Crystal	Symmetry	System	Functional	Remark	Result
tetragonal CrCu<sub>2</sub>Pd<sub>5</sub>	I4/mmm, tetragonal	lattice fixed to that of CrNi<sub>5</sub>Cu<sub>2</sub>	HSE	doubtful: it relaxed to a cell whose proportions differ from the given one's by over 8%	electronic density of states near the Fermi level (within about 0.2 eV) 0.423 states/eV per atom; spin polarization P close to the Fermi level 33.55 %; maximum local spin moment 3.482 μ_B
rhombohedral C<sub>3</sub>PbSi	R3m, rhombohedral	-	rev-vdW-DF2	-	electronic density of states near the Fermi level (within about 0.2 eV) 0.297 states/eV per atom
tetragonal CuNi<sub>2</sub>Zr	I4/mmm, tetragonal	-	MS0	-	electronic density of states near the Fermi level (within about 0.2 eV) 0.385 states/eV per atom; Fermi-surface average of v<sub>F</sub> 4.752 10⁵ m/s
orthorhombic Co<sub>3</sub>Mo<sub>2</sub>Si<sub>4</sub>	Imm2, orthorhombic	under biaxial strain of +3.6% in the (001) plane, other dimensions fixed	r²SCAN	-	electronic density of states near the Fermi level (within about 0.2 eV) 0.763 states/eV per atom; half-trace of the in-plane stress tensor (compression negative) 14.34 GPa